DFT results

crystal  space group  system  method  remark  result
Cd2SeTe  No. 156  +3% biaxial strain in the (0001) plane, other dimensions held  PBE  -  E_strain 15.96 meV atom⁻¹; average in-plane stress (tensile positive) 2.394 GPa
In2GaPAs2  No. 44  -  PBEsol  without LO-TO splitting  highest phonon wavenumber at q = 0 (without LO–TO splitting) 319 cm-1
Ti3MoSi3Ge  No. 25  +2.4% biaxial strain in the (100) plane, other dimensions held  r2SCAN  -  average nearest-neighbour interatomic distance 2.594 Å; shortest Mo nearest-neighbour distance 2.604 Å; d_max from Mo to its first coordination shell 2.986 Å
Sr2Pt2Cd  Immm  +4.5% shear strain between [100] and [010]  r2SCAN  -  average nearest-neighbour interatomic distance 2.903 Å; shortest Pt nearest-neighbour distance 2.711 Å; d_max from Pt to its first coordination shell 2.845 Å
ZrTiS2Se2  -  sheet, +0.5% uniaxial strain in its plane, at right angles to a shortest lattice vector  PBEsol  -  work function Φ 5.50 eV
MoV2NbC4  No. 25  at 5 GPa  PET-OMAD-S (machine-learned potential)  -  cell volume per atom 9.7 A^3/atom
HfZr3O8  No. 115  +1.6% biaxial strain in the (001) plane  GW (G0W0@PBE)  -  theoretical Eg (direct) 5.428 eV
Zr2Ga3Al3  No. 115  -  LDA  -  electronic DOS in a window of about ±0.2 eV centered on the Fermi energy 0.451 states/eV per atom
Hf2ZrSSe5  No. 156  -0.8% biaxial strain in the (0001) plane  vdW-DF-C09  -  cell volume per atom 23.9 A^3/atom
Li3Cr2Zn3  No. 99  -  PBE  -  length of lattice vector a 3.998 Å; lattice constant c 7.915 Å; crystallographic density Dx 4.214 g/cm3; average nearest-neighbour interatomic distance 2.733 Å; shortest Zn nearest-neighbour distance 2.688 Å; d_max from Zn to its first coordination shell 2.828 Å
ZrSnTe4  No. 164  -  LDA  -  electronic DOS in a window of about ±0.2 eV centered on the Fermi energy 0.361 states/eV per atom
HfSnS2Se2  No. 10  -1.5% biaxial strain in the (100) plane  PET-OMat-S+D3(BJ) (machine-learned potential)  -  lowest ω_opt(Γ) (< 0 if imaginary) 38.41 cm-1